Computed values

## zinc(II) oxide [No. 216]
DD-RSH-CAM results
optical absorption threshold at 10 per micron: 3.318 eV
power reflection coefficient at 589 nm: 11.84 %
refractive index at a wavelength of 589 nm: 2.049
extinction coefficient κ (λ = 589 nm): 0.000
refractive index at a wavelength of 193 nm: 1.879
extinction coefficient κ (λ = 193 nm): 0.425
measured: ZnO (zincite, P63mc): refractive index = 2

## Mg4ZnSe5 [R-3m]
hybrid DFT (HSE06) results
optical absorption threshold at 10 per micron: 3.741 eV
power reflection coefficient at 589 nm: 20.62 %
refractive index at a wavelength of 589 nm: 2.664
extinction coefficient κ (λ = 589 nm): 0.000
refractive index at a wavelength of 193 nm: 2.631
extinction coefficient κ (λ = 193 nm): 2.583

## Sb2STe2 [P2/m], +1% uniaxial strain along [010]
HLE17 results
optical absorption threshold at 10 per micron: 1.104 eV
power reflection coefficient at 589 nm: 61.53 %
refractive index at a wavelength of 589 nm: 5.225
extinction coefficient κ (λ = 589 nm): 3.947
refractive index at a wavelength of 193 nm: 1.138
extinction coefficient κ (λ = 193 nm): 1.383

## Na2LiCu3C6 [R32]
DFT (r2SCAN) results
optical absorption threshold at 10 per micron: 2.161 eV
power reflection coefficient at 589 nm: 22.85 %
refractive index at a wavelength of 589 nm: 2.775
extinction coefficient κ (λ = 589 nm): 0.370
refractive index at a wavelength of 193 nm: 1.428
extinction coefficient κ (λ = 193 nm): 0.518

## alpha-BaCu2Se2, biaxial ε_∥ = -1.5%, (001) plane
hybrid DFT (HSE06) results
optical absorption threshold at 10 per micron: 2.779 eV
power reflection coefficient at 589 nm: 26.17 %
refractive index at a wavelength of 589 nm: 3.089
extinction coefficient κ (λ = 589 nm): 0.124
refractive index at a wavelength of 193 nm: 2.077
extinction coefficient κ (λ = 193 nm): 1.437

## sulphur [No. 63]
rev-vdW-DF2 results
optical absorption threshold at 10 per micron: 1.438 eV
power reflection coefficient at 589 nm: 40.81 %
refractive index at a wavelength of 589 nm: 3.932
extinction coefficient κ (λ = 589 nm): 1.500
refractive index at a wavelength of 193 nm: 1.871
extinction coefficient κ (λ = 193 nm): 0.488
measured: S (orthorhombic, Fddd): refractive index = 2.04 (at 589 nm, anisotropic crystal)

## Mg2Ti2Ir2InAl [P-4m2], -1% biaxial strain in the (001) plane
LAK results
optical absorption threshold at 10 per micron: 1.579 eV
power reflection coefficient at 589 nm: 56.62 %
refractive index at a wavelength of 589 nm: 5.837
extinction coefficient κ (λ = 589 nm): 2.659
refractive index at a wavelength of 193 nm: 1.465
extinction coefficient κ (λ = 193 nm): 2.473

## BiInO3 [Pna21]
DFT (r2SCAN) results
optical absorption threshold at 10 per micron: 3.614 eV
power reflection coefficient at 589 nm: 17.80 %
refractive index at a wavelength of 589 nm: 2.460
extinction coefficient κ (λ = 589 nm): 0.000
refractive index at a wavelength of 193 nm: 2.031
extinction coefficient κ (λ = 193 nm): 1.511

## ordered In0.8Al0.2P0.8Sb0.2 [No. 44], P = 4 GPa
MGGAC results
optical absorption threshold at 10 per micron: 3.155 eV
power reflection coefficient at 589 nm: 26.96 %
refractive index at a wavelength of 589 nm: 3.158
extinction coefficient κ (λ = 193 nm): 2.625

## CaCdC2O6 [R-3]
DFT-PBEsol results
optical absorption threshold at 10 per micron: 4.975 eV
power reflection coefficient at 589 nm: 8.430 %
refractive index at a wavelength of 589 nm: 1.818
extinction coefficient κ (λ = 589 nm): 0.000
refractive index at a wavelength of 193 nm: 2.249
extinction coefficient κ (λ = 193 nm): 0.666

## rhombohedral double perovskite Ba2BiTaO6, P = 6 GPa
DFT-PBEsol results
optical absorption threshold at 10 per micron: 3.060 eV
power reflection coefficient at 589 nm: 19.70 %
refractive index at a wavelength of 589 nm: 2.596
extinction coefficient κ (λ = 589 nm): 0.001
refractive index at a wavelength of 193 nm: 1.990
extinction coefficient κ (λ = 193 nm): 1.335

## ordered Sc0.25Ga0.5In0.25N [No. 25]
hybrid DFT (HSE06) results
optical absorption threshold at 10 per micron: 3.979 eV
power reflection coefficient at 589 nm: 16.80 %
refractive index at a wavelength of 589 nm: 2.389
extinction coefficient κ (λ = 589 nm): 0.000
refractive index at a wavelength of 193 nm: 2.963
extinction coefficient κ (λ = 193 nm): 1.394

## CaSiF6 [R-3], -2% uniaxial strain along [0001]
hybrid DFT (HSE06) results
optical absorption threshold at 10 per micron: 11.02 eV
power reflection coefficient at 589 nm: 1.746 %
refractive index at a wavelength of 589 nm: 1.304
extinction coefficient κ (λ = 589 nm): 0.000
refractive index at a wavelength of 193 nm: 1.342
extinction coefficient κ (λ = 193 nm): 0.000

## chalcopyrite CuBSe2, biaxial ε_∥ = -3%, (001) plane
SOGGA11 results
optical absorption threshold at 10 per micron: 2.396 eV
power reflection coefficient at 589 nm: 36.34 %
refractive index at a wavelength of 589 nm: 4.032
extinction coefficient κ (λ = 589 nm): 0.117
refractive index at a wavelength of 193 nm: 2.465
extinction coefficient κ (λ = 193 nm): 2.120

## SnSi5N8 [Pm], +2.25% shear strain between [010] and [001]
DFT (r2SCAN) results
optical absorption threshold at 10 per micron: 4.864 eV
power reflection coefficient at 589 nm: 12.65 %
refractive index at a wavelength of 589 nm: 2.104
extinction coefficient κ (λ = 589 nm): 0.000
refractive index at a wavelength of 193 nm: 2.516
extinction coefficient κ (λ = 193 nm): 0.428

## chalcopyrite magnesium silicon arsenide [No. 122]
DFT-PBEsol results
optical absorption threshold at 10 per micron: 2.154 eV
power reflection coefficient at 589 nm: 40.54 %
refractive index at a wavelength of 589 nm: 4.479
extinction coefficient κ (λ = 589 nm): 0.335
refractive index at a wavelength of 193 nm: 1.270
extinction coefficient κ (λ = 193 nm): 2.525

## ZrTiPd2Si2 [R3m]
r²SCAN-L results
optical absorption threshold at 10 per micron: 1.510 eV
power reflection coefficient at 589 nm: 58.84 %
refractive index at a wavelength of 589 nm: 5.225
extinction coefficient κ (λ = 589 nm): 3.468
refractive index at a wavelength of 193 nm: 1.287
extinction coefficient κ (λ = 193 nm): 2.649

## Cu2CdSiTe4 [No. 40]
DFT-PBEsol results
optical absorption threshold at 10 per micron: 1.093 eV
power reflection coefficient at 589 nm: 35.53 %
refractive index at a wavelength of 589 nm: 3.660
extinction coefficient κ (λ = 589 nm): 0.995
refractive index at a wavelength of 193 nm: 1.395
extinction coefficient κ (λ = 193 nm): 2.239

## O3-NaScO2 [R-3m]
TPSS results
optical absorption threshold at 10 per micron: 4.857 eV
power reflection coefficient at 589 nm: 11.64 %
refractive index at a wavelength of 589 nm: 2.036
extinction coefficient κ (λ = 589 nm): 0.000
refractive index at a wavelength of 193 nm: 2.321
extinction coefficient κ (λ = 193 nm): 0.821

## Ba2FeH6 [No. 225]
optPBE-vdW results
optical absorption threshold at 10 per micron: 3.084 eV
power reflection coefficient at 589 nm: 16.93 %
refractive index at a wavelength of 589 nm: 2.395
extinction coefficient κ (λ = 589 nm): 0.085
refractive index at a wavelength of 193 nm: 2.426
extinction coefficient κ (λ = 193 nm): 1.044

## SnSeO5 [No. 15]
hybrid DFT (HSE06) results
optical absorption threshold at 10 per micron: 5.192 eV
power reflection coefficient at 589 nm: 8.218 %
refractive index at a wavelength of 589 nm: 1.804
extinction coefficient κ (λ = 589 nm): 0.000
refractive index at a wavelength of 193 nm: 1.956
extinction coefficient κ (λ = 193 nm): 0.444

## LiSeAsS [No. 8], biaxially strained by +1% in the (100) plane, cell otherwise fixed
DFT-PBEsol results
optical absorption threshold at 10 per micron: 0.625 eV
power reflection coefficient at 589 nm: 50.93 %
refractive index at a wavelength of 589 nm: 2.547
extinction coefficient κ (λ = 589 nm): 2.860
refractive index at a wavelength of 193 nm: 2.066
extinction coefficient κ (λ = 193 nm): 1.783

## ordered CsAl0.5Ga0.5C2O6 [No. 2], -2% axial strain in the [100] direction
mBJ results
optical absorption threshold at 10 per micron: 7.382 eV
power reflection coefficient at 589 nm: 4.756 %
refractive index at a wavelength of 589 nm: 1.558
extinction coefficient κ (λ = 589 nm): 0.000
refractive index at a wavelength of 193 nm: 1.743
extinction coefficient κ (λ = 193 nm): 0.000

## BaZn2Si2O7 [No. 63], shear strain of +3% between the [100] and [001] directions
hybrid DFT (HSE06) results
optical absorption threshold at 10 per micron: 6.859 eV
power reflection coefficient at 589 nm: 6.025 %
refractive index at a wavelength of 589 nm: 1.651
extinction coefficient κ (λ = 589 nm): 0.000
refractive index at a wavelength of 193 nm: 1.897
extinction coefficient κ (λ = 193 nm): 0.102

## B3N2P [No. 42], P = 1 GPa
rev-vdW-DF2 results
optical absorption threshold at 10 per micron: 2.215 eV
power reflection coefficient at 589 nm: 33.94 %
refractive index at a wavelength of 589 nm: 3.787
extinction coefficient κ (λ = 589 nm): 0.127
refractive index at a wavelength of 193 nm: 1.738
extinction coefficient κ (λ = 193 nm): 0.764

## In3GaAl2As6 [No. 8], biaxial ε_∥ = +1.2%, (001) plane
DFT-PBEsol results
optical absorption threshold at 10 per micron: 1.691 eV
power reflection coefficient at 589 nm: 43.68 %
refractive index at a wavelength of 589 nm: 4.347
extinction coefficient κ (λ = 589 nm): 1.511
refractive index at a wavelength of 193 nm: 0.974
extinction coefficient κ (λ = 193 nm): 2.390

## K2CAs2 [No. 139]
SCAN0 results
optical absorption threshold at 10 per micron: 2.938 eV
power reflection coefficient at 589 nm: 15.13 %
refractive index at a wavelength of 589 nm: 2.273
extinction coefficient κ (λ = 589 nm): 0.000
refractive index at a wavelength of 193 nm: 1.537
extinction coefficient κ (λ = 193 nm): 0.567

## HfSiC2 [No. 160], +0.75% axial strain in the [0001] direction
DFT (r2SCAN) results
optical absorption threshold at 10 per micron: 2.021 eV
power reflection coefficient at 589 nm: 34.94 %
refractive index at a wavelength of 589 nm: 3.800
extinction coefficient κ (λ = 589 nm): 0.569
refractive index at a wavelength of 193 nm: 2.704
extinction coefficient κ (λ = 193 nm): 1.942

## Ag2HfTeO6 [No. 146]
DFT-PBEsol results
optical absorption threshold at 10 per micron: 2.205 eV
power reflection coefficient at 589 nm: 19.61 %
refractive index at a wavelength of 589 nm: 2.514
extinction coefficient κ (λ = 589 nm): 0.401
refractive index at a wavelength of 193 nm: 2.142
extinction coefficient κ (λ = 193 nm): 0.736

## Mg3Zn3Se5Te [No. 156]
DFT (r2SCAN) results
optical absorption threshold at 10 per micron: 3.469 eV
power reflection coefficient at 589 nm: 19.32 %
refractive index at a wavelength of 589 nm: 2.569
extinction coefficient κ (λ = 589 nm): 0.013
refractive index at a wavelength of 193 nm: 2.213
extinction coefficient κ (λ = 193 nm): 1.798

## Cs4BiSbO5 [Cm]
hybrid DFT (HSE06) results
optical absorption threshold at 10 per micron: 3.890 eV
power reflection coefficient at 589 nm: 9.295 %
refractive index at a wavelength of 589 nm: 1.877
extinction coefficient κ (λ = 589 nm): 0.000
refractive index at a wavelength of 193 nm: 1.998
extinction coefficient κ (λ = 193 nm): 0.698

## Rb2InBiCl6 [Fm-3m]
hybrid DFT (HSE06) results
optical absorption threshold at 10 per micron: 2.737 eV
power reflection coefficient at 589 nm: 15.02 %
refractive index at a wavelength of 589 nm: 2.224
extinction coefficient κ (λ = 589 nm): 0.273
refractive index at a wavelength of 193 nm: 1.746
extinction coefficient κ (λ = 193 nm): 0.811